formula, system, method, remark, result
monoclinic ZrO2, "La_Zr–Nb_Zr pair, q = 0", r2SCAN, such values missed their lab check, "initial-state O 1s binding-energy shift from the perfect crystal (one atom 0.7 Å from the defect's centre) 0.32 eV; initial-state O 1s binding-energy shift from the perfect crystal (one atom 2.4 Å from the defect's centre) 0.28 eV; initial-state O 1s binding-energy shift from the perfect crystal (one atom 2.5 Å from the defect's centre) -0.28 eV; initial-state O 1s binding-energy shift from the perfect crystal (one atom 2.6 Å from the defect's centre) -0.23 eV; initial-state O 1s binding-energy shift from the perfect crystal (one atom 2.9 Å from the defect's centre, the lower in value of 2 sorts there) 0.09 eV; initial-state O 1s binding-energy shift from the perfect crystal (one atom 2.9 Å from the defect's centre, the higher in value of 2 sorts there) 0.59 eV"
monoclinic HfO2, "C_O–Sr_Hf pair, q = +2, 3-fold coordinated O site, host O–Hf bond lengths 2.04–2.14 Å", r2SCAN, such values missed their lab check, "initial-state O 1s binding-energy shift from the perfect crystal (one atom 3.3 Å from the defect's centre, the higher in value of 2 sorts there) 0.79 eV; initial-state O 1s binding-energy shift from the perfect crystal (one atom 3.4 Å from the defect's centre, the lower in value of 2 sorts there) 0.96 eV; initial-state O 1s binding-energy shift from the perfect crystal (one atom 3.4 Å from the defect's centre, the higher in value of 2 sorts there) 2.88 eV; initial-state O 1s binding-energy shift from the perfect crystal (one atom 3.6 Å from the defect's centre) 0.84 eV; initial-state O 1s binding-energy shift from the perfect crystal (one atom 4.0 Å from the defect's centre, the lower in value of 2 sorts there) 0.17 eV; initial-state O 1s binding-energy shift from the perfect crystal (one atom 4.0 Å from the defect's centre, the higher in value of 2 sorts there) 0.28 eV"